Computed values

compound  space group  case  method  remark  result  lab value
trigonal Ge2PbC3  P3m1, no. 156  neutral point defect V_C (site 2 of 3), 24-atom supercell, referenced to the pure elements  vdW-DF-cx  doubtful: it includes the strain energy of another functional's geometry  defect formation energy -2.84 eV  -
orthorhombic ordered In0.5Ga0.5N  Pmc2_1, no. 26  (010) surface, 17.7 Å slab  HSE06@PBE  -  ionization energy 5.87 eV  -
rhombohedral GeBi2Se2Te2  R3m, no. 160  free-standing 2D crystal, 1-layer-thick film  DFT (LDA)  doubtful: the gap is so narrow that the bands may be crossed or inverted  theoretical smallest direct gap 0.399 eV  -
CsCl-type cobalt monosilicide  Pm-3m, no. 221  (110) surface, 5.9 Å slab  DFT (PBE)  doubtful  net moment 0.08 μB/atom  -
monoclinic ordered WSe1.5S0.5  Cm, no. 8  free-standing 2D crystal, 1-layer-thick film  HSE06@PBE  -  theoretical smallest direct gap 2.125 eV  -
trigonal lithium aluminate  P3m1, no. 156  point defect Mg_Al, 1-in-9 replacement  DFT (PBEsol)  -  lattice constant a 3.063 Å; lattice constant c 4.910 Å; mean distance from the doped site to its 4 nearest neighbours 2.040 Å; change in volume per atom 0.176 %  -
monoclinic ordered Sb2Se0.5Te2.5  P2/m, no. 10  point defect P_Se, 1-in-4 replacement  PBEsol+D3  -  theoretical gap between filled and empty levels 0.000 eV  -
dihafnium silicide  -  slab model of the (101) surface, around 10 angstroms thick, outermost silicon swapped out for aluminum  DFT (LDA)  -  density of states within about 0.2 eV of the Fermi level 0.812 states/eV per atom  -
orthorhombic TiSnS4  Imma, no. 74  point defect Ga_Sn, 1-in-6 replacement  DFT (PBEsol)  -  lattice constant a 6.745 Å; lattice constant b 7.273 Å; lattice constant c 10.20 Å; mean distance from the doped site to its 6 nearest neighbours 2.479 Å; change in volume per atom -1.768 %  -
wurtzite magnesium telluride  P6_3mc, no. 186  (10-10) surface, 16.0 Å slab  DFT (LDA)  -  theoretical band gap 2.18 eV  bulk MgTe (β, wurtzite, P63mc): band gap 3.49 eV (direct)
AuGaAl  P4mm  -  DFT (PBEsol)  -  lowest optical phonon at the zone centre (negative if imaginary) 55.33 cm⁻¹  -
tetragonal TiHfCN  P4/mmm, no. 123  (110) surface, 6.7 Å slab  DFT (r2SCAN)  doubtful: it includes the strain energy of another functional's geometry  surface energy 1.48 J/m2  -